DFT results

r²SCAN run on ClCu5O8Y (Immm) finished: formation energy = -1.17 eV per atom
r²SCAN run on CdCuPd2 (P4/mmm) finished: formation energy = -0.31 eV per atom
GGA-PBE run on selenium (Se) (Fd-3m) finished: formation energy = 0.17 eV per atom [measured: Se (amorphous): formation enthalpy = 5 kJ/mol (relative to trigonal Se)]
GGA-PBE run on scandium oxide (Sc2O3) (C2/c) finished: formation energy = -3.42 eV per atom [measured: Sc2O3 (Ia-3): formation enthalpy = -3.959 eV/atom (298 K)]
r²SCAN run on CaGe2In2 (I4/mmm) finished: formation energy = -0.19 eV per atom
r²SCAN run on Ag2Gd6Pt (P-62m) finished: formation energy = -0.41 eV per atom
r²SCAN run on Lu4Rh7As6 (Im-3m) finished: formation energy = -1.06 eV per atom
r²SCAN run on BaMgTi2O6 (P-31m) finished: formation energy = -3.23 eV per atom
r²SCAN+U run on AgCl6Ti (P2_1) finished: formation energy = -1.23 eV per atom
HSEsol run on BaMg5Sb4 (R3m) finished: formation energy = -0.67 eV per atom
r²SCAN+rVV10 run on I6PtSn (P4_2/mcm) finished: formation energy = -0.08 eV per atom
GGA-PBE run on ScFe2P2 (I4/mmm) finished: formation energy = -0.99 eV per atom
r²SCAN+rVV10 run on antimony trisulfide (Sb2S3) (Pnn2) finished: formation energy = -0.28 eV per atom [measured: Sb2S3 (Pnma): formation enthalpy = -35.7 kcal/mol (291 K)]
r²SCAN run on BSnTi2 (R3m) finished: formation energy = -0.52 eV per atom
r²SCAN run on MgNiO2 (C2/m) finished: formation energy = -2.08 eV per atom
r²SCAN run on LaNO2V (C2) finished: formation energy = -2.69 eV per atom
r²SCAN+rVV10 run on SrBiO2Cl (Cmcm) finished: formation energy = -2.30 eV per atom
r²SCAN+rVV10 run on Hf3O2Se2S2 (P-3m1) finished: formation energy = -2.35 eV per atom
GGA-PBE run on EuGa4 (I4/mmm) finished: formation energy = -0.45 eV per atom
r²SCAN run on Al2Bi2O9V2 (Pbam) finished: formation energy = -2.43 eV per atom
r²SCAN run on CaCu2Sn (R-3m) finished: formation energy = -0.26 eV per atom
r²SCAN+U run on FeLi2O4 (R-3) finished: formation energy = -1.38 eV per atom
r²SCAN+rVV10 run on Rb2NaVCl6 (Fm-3m) finished: formation energy = -2.09 eV per atom
r²SCAN run on NaCaAlF6 (P321) finished: formation energy = -3.83 eV per atom